Simulation summary

Calculations on GaLuZnSe2STe (P1) with optB88-vdW yield a calculated band gap of 2.06 eV.
Calculations on ZnCd2Se2Te (P3m1) with Stillinger-Weber (force field) yield a bulk modulus B of 54 GPa.